Calculated properties

A15 Nb₃Te; PBEsol; E_f: -0.25 eV per atom
MnAu₃Ga (P2₁/m); PBEsol; E_f: -0.10 eV per atom
ordered ZrSi₀.₅Ge₁.₅ (C2); r2SCAN; E_f: -0.53 eV per atom
Ba₂FeGaO₅ (Ima2); PBE+U; E_f: -2.51 eV per atom